DFT results

1. AgIn5 (Cmmm), (010) surface, 6.5 Å film: r²SCAN surface energy 0.39 J/m²
2. Cs2HfCl4Br2 (C2/m), (110) surface, 12.7 Å film: PET-MAD-S 1.6 (machine-learned potential) surface energy 0.13 J/m²
3. orthorhombic CuZn3Ga (Cmcm), (1 0 0) facet, 6.4 Å thick film: GGA-PBEsol surface energy 0.95 J/m²
4. rhombohedral V4Mo (R-3m), (0001) facet, 13.0 Å thick film: HSE12s (remark: doubtful: it includes the strain energy of another functional's geometry) surface energy 3.18 J/m²
5. orthorhombic LaNiAu2 (Cmcm), (1 1 0) facet, 11.5 Å thick film: r²SCAN surface energy 1.22 J/m²
6. tetragonal CdSn4Te5 (I4), (1 1 0) facet, 7.0 Å thick film: r²SCAN surface energy 0.23 J/m²
7. tetragonal Pb4CdS5 (I4/m), (0 0 1) facet, 8.8 Å thick film: r2SCAN+rVV10 surface energy 0.41 J/m²
8. monoclinic SrAgO2 (C2/m), (1 1 0) facet, 14.3 Å thick film: MACE-MPA-0 (machine-learned potential) surface energy 0.96 J/m²